We ran HISS on Ba2Cu3S5 (Cmmm) (+3% biaxial strain in the (001) plane) (remark: doubtful: it relaxed to a cell whose proportions differ from the given one's by over 8%) and found that its theoretical bandgap is 0.00 eV.
When Al3InN3As (#160) is calculated with LDA, the theoretical bandgap is 0.00 eV.
We ran HSEsol on Sc3Sb2Se (Immm) and found that its theoretical bandgap is 0.00 eV.
When CBiO3 (#166) is calculated with HSE06+D3, the theoretical bandgap is 2.60 eV.
When MoYSi (#129) is calculated with HSE06, the theoretical bandgap is 0.00 eV.
When PbLaZnNbO6 (R3) is calculated with HSE06, the theoretical bandgap is 4.43 eV.
We ran evGW@r²SCAN on InSc2N3 (#164) (-1.2% (0001) biaxial strain) and found that its theoretical bandgap is 2.35 eV.
In the lab, HgI2 (Cmc21) shows a band gap of 2.39 eV (β). We ran HSE06+D3 on beta-HgI2 and found that its theoretical bandgap is 3.28 eV.
When Ca4Si2Se7S (#6) (under biaxial strain of +1.6% in the (100) plane, other dimensions fixed) is calculated with PBEsol0, the theoretical bandgap is 4.00 eV.
When La3Y3Au4Zn2 (I4/mmm) is calculated with r²SCAN+SOC, the theoretical bandgap is 0.00 eV.
When AlTi2N (MAX phase, P63/mmc) is measured, the band gap is 0 eV (a metal, no gap). We ran LDA on AlTi2N (#166) and found that its theoretical bandgap is 0.00 eV.
We ran HSE06 on NaAgF4 (I4/mcm) and found that its theoretical bandgap is 3.41 eV.
We ran DD-RSH-CAM+SOC on Mg2Zn3CdSe4Te2 (P1) and found that its theoretical bandgap is 2.50 eV.
When Sr3STe2 (#164) is calculated with M08-HX, the theoretical bandgap is 4.36 eV.
Experimentally, Zn2GeO4 (R-3) has a band gap of 4.68 eV. We ran PBE0 on Zn2GeO4 (Cmmm) and found that its theoretical bandgap is 3.68 eV.
When Sn2Ru (#140) (-2% (110) biaxial strain) is calculated with HISS, the theoretical bandgap is 0.00 eV.
As measured, SrHfO3 (cubic perovskite, Pm-3m) has a band gap of 6.1 eV. We ran r²SCAN on SrHfO3 (Cmcm) and found that its theoretical bandgap is 4.58 eV.
When Al2PdAgTa2 (#12) (using the Ta2CuPdAl2 cell parameters) is calculated with PBEsol+DMFT, the theoretical bandgap is 0.00 eV.
When Sn2LiKBr6 (#146) is calculated with DD-RSH-CAM, the theoretical bandgap is 4.02 eV.
We ran HSE06 on Zn2Si2P3As (#5) and found that its theoretical bandgap is 1.92 eV.
We ran HSE06 on ZnAl4Sb4S (R3m) and found that its theoretical bandgap is 1.09 eV.
We ran LDA on Mg2ClI3 (Pm) and found that its theoretical bandgap is 3.17 eV.
We ran r²SCAN on Ga2CuAgSe4 (#82) (external pressure of 6 GPa) and found that its theoretical bandgap is 0.90 eV.
We ran HSE06 on Nb4W (R-3m) and found that its theoretical bandgap is 0.00 eV.